dried amorphous SiO2, with strained, exposed Si and 1.4 free OH per nm², (dimethylamino)trimethylsilane adsorbed, 1.45 nm² cell / HSE06-D3(BJ)//r²SCAN+rVV10 (remark: not checked against measurements; one patch of a glass that a learned potential made; the slab has a lower form) / molecular adsorption energy, E(surface + molecule) − E(surface) − E(molecule): -1.86 eV